First-principles data

According to DFT (r2SCAN), Si on the Co sublattice at the Σ3 (112)[1-10] symmetric tilt GB of CaF2-type CoSi2 (most stable site, one antisite atom per 1.04 nm²) has a shortest Si-Co distance from the antisite atom of 2.26 Å, a shortest Si-Si distance from the antisite atom of 2.40 Å, a Bader charge of the Si antisite atom of -0.37 e and a Voronoi volume of the Si antisite atom of 12.2 Å³.